Simulation summary

1. CsCl-type VRu: HSE ΔEf -0.3 eV atom⁻¹
2. FeCo₆Ge (space group P6̄m2): DFT-LDA lowest zone-center optical phonon frequency (negative if imaginary) 127.7 cm⁻¹
3. SnGeSSe (space group P2₁/m): r2SCAN+rVV10 a-axis length 4.444 angstrom, length of lattice vector b 3.898 angstrom, c 11.21 angstrom, density 5.170 g/cc, average nearest-neighbor distance 2.522 angstrom, β angle of the conventional unit cell 90.67 degrees
4. As10Te3 (space group R-3m): DFT-LDA D(E) averaged from about 0.4 eV below to about 0.4 eV above EF 0.170 states/eV per atom
5. RuFeP2 (space group P21/m), -0.5% biaxial strain in the (001) plane: GGA-PBEsol calculated electronic band gap 0.0 eV
6. CrGeAl₂ (space group I4/mmm): GGA-PBEsol calculated electronic band gap 0.0 eV
7. TiTa₂GeC₄ (space group R3m): GGA-PBEsol D(E) averaged from about 0.2 eV below to about 0.2 eV above EF 0.175 states/eV per atom
8. Co2GaGe (space group Fm-3m), +0.75% uniaxial strain along [111]: DFT-LDA D(E) averaged from about 0.2 eV below to about 0.2 eV above EF 0.673 states/eV per atom, Fermi velocity averaged over the Fermi surface 2.998 10⁵ m/s, electron spin polarization in an energy window around EF -1.96 %, maximum spin magnetic moment on a single atom 0.434 μB
9. Rb₄AuI₂Cl (space group P1̄): r²SCAN mean atomic volume 45 Å³/atom
10. ZrMoSe₂Te₂ (space group P3̄m1): r2SCAN+rVV10 ΔEf -0.7 eV atom⁻¹
11. TiMoS₂Te₂ (space group P6̄m2), on the lattice of ZrMoS2Te2: revTPSS total magnetic moment per atom 0.0 μ_B/atom
12. CoPtAl2 (space group P21): SevenNet-l3i5 (machine-learned potential) mean atomic volume 13 Å³/atom